According to LAK on r²SCAN geometries, a hydroxyl's O at interstitial H (charge +1) in amorphous gallium zinc oxide with an atomic Ga:Zn ratio of 5:1 (remark: such values missed their lab check; a learned potential made the glass; some sites include a lasting rearrangement of the glass) has an unsigned ¹⁷O QCC (C_Q), avg. of 8 sites of 6.19 MHz, a smallest absolute ¹⁷O NQCC (C_Q) of 8 oxygen sites of 4.05 MHz, a max abs(C_Q) of ¹⁷O over 8 sites of 7.67 MHz and a standard deviation (1σ) of the magnitude of the ¹⁷O quadrupolar coupling constant C_Q over 8 sites of 1.11 MHz.
According to DFT (PBEsol), the β-Sn (552)[1$\bar{1}$0] symmetric tilt grain boundary (remark: not checked against measurements; the work of separation may be too high; may depend on the cell's size; the boundary is a wide layer) has a W$_{sep}$ (work of separation) of 1.00 J/m^2.
According to PBEsol on r²SCAN geometries, aluminum interstitial in amorphous Ti$_{38}$B$_{25}$N$_{37}$ (largest interstitial voids as initial sites, relaxed, arithmetic mean over sites) (remark: the same calculation in r2SCAN missed its lab check; a learned potential made the glass; some hops end in hardly any well; other atoms move most in some hops; single hops understate the barrier to diffusion) has a lowest barrier for a single hop of 1.74 eV and a formation energy of the saddle-point configuration of the lowest-barrier hop, with μ_Al = E(bulk Al) of 1.41 eV.
According to scalar-relativistic PBE0, a pair of neutral Br and Cd atoms in vacuum (CM-frame energies, classical scattering off the repulsive wall of the lowest electronic state found) (remark: not checked against measurements) has an elastic momentum-transfer cross section Q$_{m}$ at 100 eV of 4.72 Å², an elastic momentum-transfer cross section Q$_{m}$ at 300 eV of 3.03 Å², an elastic momentum-transfer cross section Q$_{m}$ at 1000 eV of 1.71 Å² and an elastic momentum-transfer cross section Q$_{m}$ at 3000 eV of 0.888 Å².
At the LAK on r²SCAN geometries level, an O atom (bonded to 2 In and 2 Zn; 3.95 Å from the defect) at an O vacancy (charge 0; the missing O was bonded to 2 In and 1 Ga; nearest metals Ga at 1.6 Å, In at 1.9 Å, In at 2.6 Å, Zn at 2.7 Å and Zn at 2.9 Å) in amorphous In-Ga-Zn-O (In:Ga:Zn = 2:1:1) (remark: such values missed their lab check; a learned potential made the glass) shows a ¹⁷O quadrupole coupling constant (C_Q) of -3.41 MHz.
At the HSE06 hybrid DFT level, a Ba-for-Al substitution (Ba$_{Al}$) in aluminum arsenide (remark: not checked against measurements) shows a zero-phonon line energy E$_{ZPL}$ for capture of a hole by the defect with charge -1 of 1.16 eV, a relaxation energy E$_{rel}$ (hole capture, initial charge -1) of 0.27 eV, a ⟨ħω⟩ (h⁺ capture, initial q = -1) of 27 meV, a Huang–Rhys factor (lower bound) for hole capture in the -1 charge state of 10.0, a classical barrier for nonradiative hole capture in charge state -1 of 0.72 eV and a luminescence peak if a centre of charge -1 captures a hole radiatively of 0.89 eV.
At the DD-PBE0 on HSE06 geometries level, an Au-for-Si substitution (Au$_{Si}$) in beta-silicon nitride (charge state 0, total spin 1/2, approximate point group C1) (remark: the ground state is unsure) shows a net unpaired spin on all gold atoms combined of 0.28 electrons, a net unpaired spin on all nitrogen atoms combined of 0.68 electrons and a net unpaired spin on all silicon atoms combined of 0.04 electrons.
At the PBE0-D3(BJ)//ωB97X-D3(BJ) level, the product-side complex on the gas-phase silylation pathway from Rh(CH$_{2}$CHCH$_{2}$)$_{3}$ + SiHCl$_{3}$ to Rh(CH$_{2}$CHCH$_{2}$)$_{2}$(SiCl$_{3}$) + CH$_{3}$CHCH$_{2}$ (singlet spin state) (remark: not checked against measurements) shows a H − H(separated reactants) at 298 K of -128.9 kJ mol⁻¹.
At the r2SCAN meta-GGA level, an In atom (neighbours O at 2.10, 2.16, 2.20, 2.21, 2.35 and 2.52 Å; nearest metal Zn at 3.12 Å; 4.36 Å from the defect) at an O vacancy (charge +1; the missing O was bonded to 1 In and 3 Zn; nearest metals Zn at 1.9 Å, Zn at 2.0 Å, Zn at 2.4 Å, In at 2.6 Å and Zn at 3.1 Å) in amorphous indium zinc oxide with an atomic In:Zn ratio of 1:3 (remark: a learned potential made the glass; it may ionize in a larger cell; this form is never the stable one in HSE06) shows a s contribution to the local spin moment in the PAW sphere of 0.003 electrons, a l = 1 projected spin population in the atom's PAW augmentation sphere of 0.000 electrons and a d component of the site-projected spin magnetisation (PAW sphere) of 0.000 electrons.
At the PBE0-D3(BJ)/SMD//B3LYP-D4 level, the formation of SiH$_{3}$(OH) and Si(OH)$_{2}$(NHSiH$_{3}$)$_{2}$ from H$_{2}$O and Si(OH)(OSiH$_{3}$)(NHSiH$_{3}$)$_{2}$ in aqueous solution (1 molar in pure water, molecules treated as undissociated, explicit solvent omitted) (remark: checked against only a few measurements) shows a Δ$_{r}$G(25 °C) of 9.7 kJ mol⁻¹.
According to LAK on r²SCAN geometries, an O atom (bonded to 2 In, 1 Ga and 1 Zn at 1.89 to 2.26 Å) in amorphous InGaZnO4 of low density (5.53 g/cm³) (defect-free, quenched sample 7) (remark: such values missed their lab check; a learned potential made the glass) has a ¹⁷O quadrupole coupling constant (C_Q) of -2.08 MHz.
At the ωB97X-D3(BJ) level, the product complex of the gas-phase protolysis Ni(CH2CHCH2)Cp + HCl → NiCpCl + CH3CHCH2 (singlet spin state) shows a length of the Ni–C bond that is cleaved in the reaction of 2.04 Å, a Mayer bond order of the reaction's scissile Ni–C bond of 1.18, a length of the H–Cl bond that is cleaved in the reaction of 4.54 Å, a Mayer bond order of the reaction's scissile H–Cl bond of 0.00, a r_Ni–Cl (bond formed during the reaction) of 2.17 Å and a nickel-chlorine bond order from Mayer analysis for the bond that the reaction forms of 0.87.